Simulation summary

DFT (r2SCAN) run on K2Tc3Se6 (potassium technetium selenide) in C2/c, No. 15 finished: effective mass of holes in the b direction = 0.73 mₑ, hole mass parallel to the c-axis = 5.5 mₑ